[DFT (r2SCAN)] tetragonal WMo2 (I4/mmm): density of electronic states g(E) within roughly 0.2 eV on either side of the Fermi level = 0.525 states/eV per atom
[DFT (LDA)] trigonal NbWS2Se2 (P3m1), +2% biaxial strain in the (0001) plane: density of electronic states g(E) within roughly 0.2 eV on either side of the Fermi level = 0.488 states/eV per atom
[DFT (PBEsol)] orthorhombic NaAgSe (Pmmm), at 15 GPa: density of electronic states g(E) within roughly 0.2 eV on either side of the Fermi level = 0.270 states/eV per atom
[optB88-vdW] rhombohedral PtCoO2 (R-3m), -2.25% biaxial strain in the (0001) plane, other dimensions held (remark: doubtful): density of electronic states g(E) within roughly 0.2 eV on either side of the Fermi level = 0.183 states/eV per atom
[LDA+SOC] rhombohedral Cr2VWMn4 (R-3m), +2.25% biaxial strain in the (0001) plane, other dimensions held: density of electronic states g(E) within roughly 0.2 eV on either side of the Fermi level = 1.472 states/eV per atom
[DFT (r2SCAN)] tetragonal WReO6 (P4/mmm), -0.75% biaxial strain in the (001) plane: density of electronic states g(E) within roughly 0.2 eV on either side of the Fermi level = 0.165 states/eV per atom
[LAK] monoclinic tetratantalum hafnium pentacarbide (C2/m): density of electronic states g(E) within roughly 0.2 eV on either side of the Fermi level = 0.252 states/eV per atom
[DFT (PBE)] cubic yttrium trihydride (Fm-3m), -1.2% biaxial strain in the (001) plane: density of electronic states g(E) within roughly 0.2 eV on either side of the Fermi level = 0.071 states/eV per atom
[SCAN] TaNbSe5 (I4mm): density of electronic states g(E) within roughly 0.2 eV on either side of the Fermi level = 0.482 states/eV per atom
[DFT (PBEsol)] cubic LiIn (Pm-3m): density of electronic states g(E) within roughly 0.2 eV on either side of the Fermi level = 0.292 states/eV per atom, average electron speed at the Fermi level = 12.38 10⁵ m/s
[DFT (LDA)] monoclinic CoPd3GeSi3 (Pm): density of electronic states g(E) within roughly 0.2 eV on either side of the Fermi level = 0.285 states/eV per atom
[DFT (PBEsol)] monoclinic MnVSb2Br2 (Pm), on the lattice of MnVAs2Br2: density of electronic states g(E) within roughly 0.2 eV on either side of the Fermi level = 0.763 states/eV per atom, degree of spin polarisation around EF = -44.54 %, largest local magnetic moment (spin contribution) = 1.702 μB
[DFT (LDA)] FeB-type YNi, at 5 GPa: density of electronic states g(E) within roughly 0.2 eV on either side of the Fermi level = 0.708 states/eV per atom
[LAK] cubic Li2AuSn (F-43m): density of electronic states g(E) within roughly 0.2 eV on either side of the Fermi level = 0.248 states/eV per atom, average electron speed at the Fermi level = 10.86 10⁵ m/s
[DFT (PBE)] orthorhombic SbGaNAs (Pmm2): density of electronic states g(E) within roughly 0.2 eV on either side of the Fermi level = 0.251 states/eV per atom, average electron speed at the Fermi level = 5.316 10⁵ m/s, isotropically averaged Drude plasma energy = 3.331 eV, mean ρ0 × λ over crystal directions = 27.28 10⁻¹⁶ Ω m²
[DFT (PBE)] tetragonal Pd5TlAs (P4/mmm): density of electronic states g(E) within roughly 0.2 eV on either side of the Fermi level = 0.161 states/eV per atom
[DFT (PBEsol)] ZrNbN2 (P4/mmm), +2% uniaxial strain along [001]: density of electronic states g(E) within roughly 0.2 eV on either side of the Fermi level = 0.432 states/eV per atom, elastic strain energy = 7.183 meV/atom, uniaxial tensile stress (negative in compression) = 10.87 GPa
[revPBE] rock-salt hafnium nitride: density of electronic states g(E) within roughly 0.2 eV on either side of the Fermi level = 0.299 states/eV per atom, average electron speed at the Fermi level = 11.00 10⁵ m/s
[DFT (PBEsol)] Fe3Co (Cmmm), +1.6% uniaxial strain along [100], other dimensions held: density of electronic states g(E) within roughly 0.2 eV on either side of the Fermi level = 0.845 states/eV per atom, average electron speed at the Fermi level = 3.256 10⁵ m/s, degree of spin polarisation around EF = -10.04 %, largest local magnetic moment (spin contribution) = 2.448 μB, elastic strain energy = 1.939 meV/atom, uniaxial tensile stress (negative in compression) = 4.039 GPa
[DFT (PBEsol)] rhombohedral AlNi (R-3m): density of electronic states g(E) within roughly 0.2 eV on either side of the Fermi level = 0.391 states/eV per atom, average electron speed at the Fermi level = 6.435 10⁵ m/s, isotropically averaged Drude plasma energy = 6.392 eV, ab-plane unscreened plasma frequency = 5.482 eV, c-axis unscreened plasma energy = 7.903 eV, mean ρ0 × λ over crystal directions = 9.103 10⁻¹⁶ Ω m²
[DFT (r2SCAN)] cubic TiBiO3 (Pm-3m): density of electronic states g(E) within roughly 0.2 eV on either side of the Fermi level = 0.502 states/eV per atom
[DFT (PBEsol)] tetragonal TiCoCuAl (P4mm), +0.5% uniaxial strain along [100]: density of electronic states g(E) within roughly 0.2 eV on either side of the Fermi level = 0.705 states/eV per atom, average electron speed at the Fermi level = 3.016 10⁵ m/s, elastic strain energy = 0.178 meV/atom, uniaxial tensile stress (negative in compression) = 0.782 GPa
[DFT (LDA)] rhombohedral Ta2Nb2WC5 (R-3m) (remark: doubtful: the k-mesh, or the interpolation on it, may be too coarse): density of electronic states g(E) within roughly 0.2 eV on either side of the Fermi level = 0.374 states/eV per atom
[DFT (PBE)] tetragonal NbRuCoAl (P4mm), -2.4% biaxial strain in the (001) plane: density of electronic states g(E) within roughly 0.2 eV on either side of the Fermi level = 0.884 states/eV per atom, average electron speed at the Fermi level = 2.633 10⁵ m/s, mean biaxial stress (tension positive) = -5.158 GPa